[vdW-DF3-opt1] Si2SO3 (P1), P1 order with 42% unlike pairs (remark: doubtful: it includes the strain energy of another functional's geometry): energy per atom referenced to the C2-ordered phase with 54% unlike pairs = 8.827 meV per atom